First-principles data

compound	space group	case	theory	remark	result
cubic AlNi	#221	under a constant hydrostatic pressure of 8 GPa, in tension along [111], other stresses relaxed, stress and strain counted from the hydrostatic state	r2SCAN	past the first instability in r2SCAN	volume change at 30% tensile strain 14.6 %; volume change at 32.5% tensile strain 15.6 %
non-crystalline In–Ga–Zn oxide with [In]:[Ga]:[Zn] = 2:2:1	-	O atom (bonded to 2 In and 1 Ga at 1.84 to 2.16 Å), defect-free, quenched sample 4	HSE06 on r2SCAN geometries	such values missed their lab check; a learned potential made the glass	¹⁷O C_Q 4.91 MHz
gas-phase dissociative electron attachment e⁻ + In(C5Me5) → In⁻ + C5Me5	-	-	B2GP-PLYP-D3(BJ)//ωB97X-D3(BJ)	not checked against measurements; an atom's spin-orbit lowering may be too small	thermodynamic energy threshold E$_{thr}$ at 0 K 2.85 eV
non-crystalline In–Ga–Zn oxide with [In]:[Ga]:[Zn] = 5:1:3	-	O atom (bonded to 1 In, 1 Ga and 2 Zn; 3.02 Å from the defect) at an O vacancy holding one H (charge +1; as H on metal; the missing O was bonded to 1 Ga and 2 Zn; nearest metals Ga at 1.8 Å, Zn at 2.0 Å, Zn at 2.3 Å, Zn at 2.9 Å and Zn at 3.2 Å)	LAK on r2SCAN geometries	such values missed their lab check; a learned potential made the glass	¹⁷O C_Q -1.82 MHz
ion-pair dissociation of gaseous La(NH$_2$) into La⁺ and NH$_2$⁻ by electron impact	-	-	ωB97M-V//ωB97X-D3(BJ)	not checked against measurements; an atom's spin-orbit lowering may be too small	thermodynamic energy threshold E$_{thr}$ at 0 K 8.90 eV
[Zr(HPO$_4$)(OH)$_2$(H$_2$O)$_3$] in aqueous solution	-	pentagonal bipyramidal, singlet, ligand bound by 2 phosphoryl O, protonated at phosphoryl O; ligand, in any protonation state: phosphate	ωB97M-V/SMD//B3LYP-D4 with no outer waters	-	q$_{IAO}$(Zr) 1.72 e; partial charge of the coordinated HPO$_4$ group in the intrinsic atomic orbital basis -1.35 e; average H2O ligand charge (IAO) 0.18 e; average OH ligand charge (IAO) -0.46 e; max q$_{IAO}$(H) 0.443 e
first intermediate in the aqueous oxidation of the Ge-Si bond of Ge(OSiH3)2(SiH3)-SiH3 (a cluster model of SiGe under its native oxide) by peracetic acid	-	3 further explicit waters, etchant at 1 mol/L, multistep oxidation; at this point: adduct	ωB97M-V/SMD//B3LYP-D4	-	Wiberg bond index (WBI) for the Ge-Si bond to the departing group 0.93; intrinsic atomic orbital (IAO) charge on the Ge center 0.82 e; IAO charge on the leaving Si 0.43 e
AlB2-type TiB2	P6/mmm	r2SCAN structure	HSE06 + Boltzmann transport with a constant mean free path	the same calculation in r2SCAN missed its lab check	apparent charge-carrier density from the modulus of the mean Hall constant at 295 K 0.341 ×10²² cm⁻³; Hall mobility μ$_H$ at 295 K per nanometer of mean free path 8.37 cm²/Vs
pyridine adsorbed on 4H-SiC(0001), with one OH on each top Si atom	-	coverage 1.02 per nm², intact	HSE06-D3//r2SCAN+rVV10	not checked against measurements; an idealized termination	E$_{slab}$+ads − E$_{slab}$ − E$_{ads}$,free -0.51 eV
monoclinic HfO$_2$	#14	H in an interstitial position (H$_{\mathrm{i}}$), net spin 1 μB at charge 0 and 0 μB at charge -1	HSE06	one charge is never the lowest (negative U); the host also self-traps holes; such barriers missed their lab check, and real ones can be far lower	Marcus-theory energy barrier to hole capture, initial charge -1 0.10 eV
0.5 ML O(3-fold hollow)/Mo(110)-(2×1)	-	C atom (in C3H7Cl2Si; bonded to 3 H and C) of reacted Si(nPr)Cl3 (split into C3H7Cl2Si (on O) and Cl (on Mo)), coverage 0.89 per nm²	PBEsol ΔSCF on r2SCAN+rVV10 geometries	not checked against measurements; other products may be lower	core-level C 1s binding-energy shift (relative to C bonded to 3 H and C in gaseous Si(nPr)Cl3, after adding the adsorbate-free surface's work function) -1.17 eV
gaseous Nb(NtBu)Br	-	name: bromo(tert-butylimido)niobium	r2SCAN-D4//ωB97X-D3(BJ)	the singlet is spin-contaminated, so the true gap is probably about twice this	ΔE$_{elec}$(singlet − triplet) 0.23 eV